r²SCAN ΔSCF on r²SCAN+rVV10 geometries predicts that a surface N atom (bonded to 5 Ti, and to W of the adsorbate; 0.1 Å below the adsorbate-free surface's top heavy atom) beside the adsorbed product of the step WF5* → WF4* + F* (earlier: WF6 dissociates at its bond to F) on bare TiN (100) substrate (coverage 0.86 per nm²) (remark: its lab check passed, but had no case like this; the product may have lower forms) has a binding energy of the N 1s photoemission line (zero at the Fermi level, calibrated using one measured line) of 397.58 eV, a N 1s core-level shift with respect to the substrate line of 0.36 eV, an initial-state N 1s chemical shift referenced to the substrate signal of 0.36 eV and a N 1s XPS shift due to final-state effects, measured from the substrate's own peak of 0.00 eV.